Simulation summary

Q: What does DFT (LDA) give for Hf substituting for Zr in ZrV2 (space group I41/amd) (under -1.2% of biaxial strain in the (001) plane, 12.5% Hf)?
A: The average DOS within approximately ±0.4 eV of the Fermi level is 1.747 states/eV per atom.

Task: estimate the vdW-DF-cx result for PtPdSi2(010) (space group P2_1/m) (3.6 Å film).
Answer: work function φ 5.01 eV

Q: What does PBE+D3(BJ) give for InPN2 (space group P3m1)?
A: The a is 2.992 angstrom, the lattice parameter c is 7.182 angstrom, the mass per unit volume is 5.183 g/cc, the mean nearest-neighbor separation is 1.813 angstrom and the mean layer spacing is 7.182 angstrom.

Task: estimate the HSEsol result for the (11-20) surface of LuCuNI (space group P3m1) (5.6 Å film).
Answer: computed electronic band gap 1.97 eV